Computed values

At the r²SCAN shifted to the HSE06 gap level, Cu4 O9 P2 (P-1) shows a n(0) of 1.86, an ε_∞ of 3.47, an index of refraction n for 589 nm light of 1.92, a Δn (long-wavelength limit) of 0.130, a birefringence value (Δn) at λ = 589 nm of 0.155 and a reciprocal dispersive power of 20.
According to r²SCAN shifted to the HSE06 gap, Ba5Ga6O14 (Cmc21) has a n(0) of 1.81, an ε_∞ of 3.26, an index of refraction n for 589 nm light of 1.83, a Δn (long-wavelength limit) of 0.017, a birefringence value (Δn) at λ = 589 nm of 0.018 and a reciprocal dispersive power of 41.
At the r²SCAN+rVV10 shifted to the HSE06 gap level, Br2 Cl4 K2 Th1 (I4/mmm) shows a n(0) of 1.72, an ε_∞ of 2.97, an index of refraction n for 589 nm light of 1.75, a Δn (long-wavelength limit) of 0.021, a birefringence value (Δn) at λ = 589 nm of 0.025 and a reciprocal dispersive power of 36.
At the r²SCAN shifted to the HSE06 gap level, Cd2PdNpO6 (C2/m) shows a n(0) of 2.31, an ε_∞ of 5.33, an index of refraction n for 589 nm light of 2.45, a Δn (long-wavelength limit) of 0.198, a birefringence value (Δn) at λ = 589 nm of 0.229 and a threshold energy for direct absorption of 1 per micrometer of 2.85 eV.
At the r²SCAN shifted to the HSE06 gap level, O4 Pb1 Rb2 Sn1 (Pmn2₁) shows a n(0) of 1.87, an ε_∞ of 3.50, an index of refraction n for 589 nm light of 1.94, a Δn (long-wavelength limit) of 0.098, a birefringence value (Δn) at λ = 589 nm of 0.138 and a reciprocal dispersive power of 15.
At the r²SCAN shifted to the HSE06 gap level, Ag6 O4 Sr1 (Pnna) shows a n(0) of 2.47, an ε_∞ of 6.12, an index of refraction n for 589 nm light of 2.72, a Δn (long-wavelength limit) of 0.029, a birefringence value (Δn) at λ = 589 nm of 0.061 and a threshold energy for direct absorption of 1 per micrometer of 2.34 eV.
At the r²SCAN shifted to the HSE06 gap level, B1 H1 K1 O9 P2 Sc1 (P-1) shows a n(0) of 1.60, an ε_∞ of 2.55, an index of refraction n for 589 nm light of 1.61, a Δn (long-wavelength limit) of 0.017, a birefringence value (Δn) at λ = 589 nm of 0.019 and a reciprocal dispersive power of 72.
According to r²SCAN+rVV10 shifted to the HSE06 gap, C₆H₈Cl₃NO (P2₁/c) has a n(0) of 1.73, an ε_∞ of 2.98, an index of refraction n for 589 nm light of 1.76, a Δn (long-wavelength limit) of 0.189, a birefringence value (Δn) at λ = 589 nm of 0.212 and a reciprocal dispersive power of 27.
According to r²SCAN+rVV10 shifted to the HSE06 gap, Au2Se3 (C2/c) has a n(0) of 4.60, an ε_∞ of 21.2, an index of refraction n for 589 nm light of 3.91, a Δn (long-wavelength limit) of 1.425, a birefringence value (Δn) at λ = 589 nm of 1.128 and a threshold energy for direct absorption of 1 per micrometer of 0.61 eV.
According to r²SCAN shifted to the HSE06 gap, F6 K3 Pu1 (P2₁/c) has a n(0) of 1.43, an ε_∞ of 2.04, an index of refraction n for 589 nm light of 1.44, a Δn (long-wavelength limit) of 0.012, a birefringence value (Δn) at λ = 589 nm of 0.013 and a reciprocal dispersive power of 74.
At the r²SCAN+U shifted to the HSE06 gap level, Mn1 O6 Sn2 Zn1 (R3) shows a n(0) of 1.98, an ε_∞ of 3.92, an index of refraction n for 589 nm light of 2.04, a Δn (long-wavelength limit) of 0.044, a birefringence value (Δn) at λ = 589 nm of 0.053 and a threshold energy for direct absorption of 1 per micrometer of 3.32 eV.
At the r²SCAN+rVV10 shifted to the HSE06 gap level, As4 Si1 Te7 (P-3m1) shows a n(0) of 8.69, an ε_∞ of 75.6, an index of refraction n for 589 nm light of 4.91, a Δn (long-wavelength limit) of 1.157, a birefringence value (Δn) at λ = 589 nm of 1.013 and a threshold energy for direct absorption of 1 per micrometer of 0.37 eV.
At the r²SCAN shifted to the HSE06 gap level, Cs3 O9 Pa1 U2 (P-3m1) shows a n(0) of 2.03, an ε_∞ of 4.11, an index of refraction n for 589 nm light of 2.07, a Δn (long-wavelength limit) of 0.000, a birefringence value (Δn) at λ = 589 nm of 0.000 and a reciprocal dispersive power of 36.
According to r²SCAN+rVV10 shifted to the HSE06 gap, C5H12ClNO2 (P21) has a n(0) of 1.58, an ε_∞ of 2.51, an index of refraction n for 589 nm light of 1.60, a Δn (long-wavelength limit) of 0.084, a birefringence value (Δn) at λ = 589 nm of 0.088 and a reciprocal dispersive power of 63.
At the r²SCAN shifted to the HSE06 gap level, Ba2 N3 Nb1 (C2/c) shows a n(0) of 2.42, an ε_∞ of 5.88, an index of refraction n for 589 nm light of 2.58, a Δn (long-wavelength limit) of 0.077, a birefringence value (Δn) at λ = 589 nm of 0.085 and a reciprocal dispersive power of 11.
According to r²SCAN+U+rVV10 shifted to the HSE06 gap, Cl3 F1 Mn1 Tl2 (Immm) has a n(0) of 2.01, an ε_∞ of 4.06, an index of refraction n for 589 nm light of 2.08, a Δn (long-wavelength limit) of 0.041, a birefringence value (Δn) at λ = 589 nm of 0.040 and a reciprocal dispersive power of 21.
According to r²SCAN shifted to the HSE06 gap, Au1 O6 Pu1 Rb2 (I4/mmm) has a n(0) of 2.51, an ε_∞ of 6.29, an index of refraction n for 589 nm light of 3.32, a Δn (long-wavelength limit) of 0.691, a birefringence value (Δn) at λ = 589 nm of 1.780 and a threshold energy for direct absorption of 1 per micrometer of 1.87 eV.
At the r²SCAN shifted to the HSE06 gap level, Ac1 I1 Mn1 O6 (P312) shows a n(0) of 1.86, an ε_∞ of 3.46, an index of refraction n for 589 nm light of 1.90, a Δn (long-wavelength limit) of 0.043, a birefringence value (Δn) at λ = 589 nm of 0.050 and a threshold energy for direct absorption of 1 per micrometer of 3.11 eV.
At the r²SCAN shifted to the HSE06 gap level, β-Li2SO4 (P21/c) shows a n(0) of 1.51, an ε_∞ of 2.28, an index of refraction n for 589 nm light of 1.52, a Δn (long-wavelength limit) of 0.007, a birefringence value (Δn) at λ = 589 nm of 0.007 and a reciprocal dispersive power of 89. As measured, Li2SO4 (P21/c) has a refractive index of 1.465 (monoclinic, at 589 nm, 298 K) and a size of the birefringence of 0.01 (at 589 nm).
According to r²SCAN shifted to the HSE06 gap, K1 O9 Si3 Ta1 (P-6c2) has a n(0) of 1.65, an ε_∞ of 2.71, an index of refraction n for 589 nm light of 1.67, a Δn (long-wavelength limit) of 0.026, a birefringence value (Δn) at λ = 589 nm of 0.029 and a reciprocal dispersive power of 50.
At the r²SCAN+rVV10 shifted to the HSE06 gap level, Cl2 Cs1 Ge1 I1 (Cm) shows a n(0) of 2.32, an ε_∞ of 5.39, an index of refraction n for 589 nm light of 2.77, a Δn (long-wavelength limit) of 0.948, a birefringence value (Δn) at λ = 589 nm of 1.780 and a threshold energy for direct absorption of 1 per micrometer of 1.42 eV.
At the r²SCAN+U shifted to the HSE06 gap level, Hf1 Mn1 O12 S3 (R3c) shows a n(0) of 1.59, an ε_∞ of 2.54, an index of refraction n for 589 nm light of 1.61, a Δn (long-wavelength limit) of 0.001, a birefringence value (Δn) at λ = 589 nm of 0.001 and a reciprocal dispersive power of 55.
At the r²SCAN+U shifted to the HSE06 gap level, Cr1 O6 Pu1 Ra2 (Fm-3m) shows a n(0) of 2.20, an ε_∞ of 4.84, an index of refraction n for 589 nm light of 2.28, a threshold energy for direct absorption of 1 per micrometer of 3.08 eV, a calculated offset of the absorption onset above the band gap of 0.62 eV and a threshold energy for direct absorption of 10 per micrometer of 3.67 eV.
At the r²SCAN+U shifted to the HSE06 gap level, weberite-type Na₂NiAlF₇ shows a n(0) of 1.39, an ε_∞ of 1.94, an index of refraction n for 589 nm light of 1.40, a Δn (long-wavelength limit) of 0.005, a birefringence value (Δn) at λ = 589 nm of 0.006 and a reciprocal dispersive power of 98.